According to r2SCAN+rVV10, the band of the scissor of CH2 bonded to two C (2 modes per cell) at the reacting site after the step Ru(chd)(CO)3 → Ru(chd)(CO)2* + CO (chd = 1,3-cyclohexadiene) on β-phase Si3N4 (0001) surface with areal densities of 6.0 NH2/nm² and 6.0 NH/nm² (1.5 nm² surface cell) (remark: the product may have lower forms) has a contribution of the assigned motion to the band of 80 %.
At the r2SCAN+rVV10 level, the band of the rock of CH3 bonded to Si (the highest in wavenumber of 3 such; 3 modes per cell) at the reacting site after the step SiMe3Cl → SiMe3* + Cl* on bare monoclinic HfO2(-111) (1.3 nm² cell) (remark: the product may have lower forms) shows a contribution of the assigned motion to the band of 66 %.
According to r2SCAN+rVV10, the band of the skeletal bend at Mo bonded to five F and three Ru (mixed with the skeletal bend at Ru bonded to F and 9 Ru; one mode per cell) at the reacting site after the step MoF6 → MoF5* + F* on bare Ru(0001) (1.0 nm² cell) (remark: the product may have lower forms) has a contribution of the assigned motion to the band of 52 %.
According to r2SCAN+rVV10, the band of the bend of OH bonded to Si (mixed with the Si-O stretch of OH bonded to Si; motion of the slab's own bonds; one mode per cell) at the reacting site before the step O-H* + Si(nPr)Cl3 → O-SiCl3* + C3H8 on SiO2(101) (α-cristobalite, 4.9 single silanols/nm²) (1.6 nm² surface cell) has a contribution of the assigned motion to the band of 61 %.
At the r2SCAN+rVV10 level, the band of the skeletal bend at N bonded to two C and Si (mixed with the torsion of CH3 bonded to C; skeletal bend at CH2 bonded to C and N; the 3rd highest in wavenumber of 3 such; one mode per cell) at the reacting site before the step O-SiH2(NEt2)* + H2O → O-SiH2(OH)* + HNEt2 (earlier: SiH2(NEt2)2 binds at O-H and loses NEt2 as HNEt2) on a-InGaZnO4 surface at a coverage of 6.9 OH/nm² (1.2 nm² surface cell) (remark: one small patch, and a learned potential made the glass) shows a contribution of the assigned motion to the band of 29 %.
At the r2SCAN+rVV10 level, the band of the twist of GeH2 bonded to two Ge (one mode per cell) at the reacting site after the step Ge2H6(g) → Ge2H5* + H* (at the two atoms of one dimer (bare Si and bare Ge)) on otherwise H-covered Si(001)-2×1 (2.4 nm² cell) (remark: the product may have lower forms) shows a contribution of the assigned motion to the band of 67 %.
At the r2SCAN+rVV10 level, the band of the skeletal bend at CH bonded to two C and Ru (mixed with the bend of CH bonded to two C and Ru; skeletal bend at Ru bonded to 10 C; the higher in wavenumber of 2 such; one mode per cell) at the reacting site after the step RuCp2 → C10H9Ru* + H* (RuCp2 dissociates at a C-H bond of a ring) on Ir(111) + 1/4 ML O (fcc hollows, 2×2) (1.0 nm² surface cell) (remark: the product may have lower forms) shows a contribution of the assigned motion to the band of 49 %.
According to r2SCAN+rVV10, the band of the antisymmetric Mo-O stretch of O bonded to two Al and Mo (mixed with the skeletal bend at Al bonded to six O; one mode per cell) at the reacting site before the step O-H* + (O)2MoF4* → (O)3MoF3* + HF (earlier: MoF6 binds at O-H and loses F as HF, then the grafted group loses F as HF to another O-H) on surface-hydroxylated α-Al2O3(0001) with bridge-bonded OH at an areal density of 15.3 nm⁻² (1.4 nm² surface cell) (remark: less sure, as it couples to atoms that were held) has a contribution of the assigned motion to the band of 38 %.
According to r2SCAN+rVV10, the band of the bend of CH bonded to two C and two Mo (mixed with the bend of CH bonded to two C and Mo; the 2nd highest in wavenumber of 5 such; 2 modes per cell) at the reacting site after the step C5H5* → C5H4* + H* (earlier: Cp is adsorbed alone) on adsorbate-free Mo(110) (1.1 nm² surface cell) (remark: the product may have lower forms) has a contribution of the assigned motion to the band of 43 %.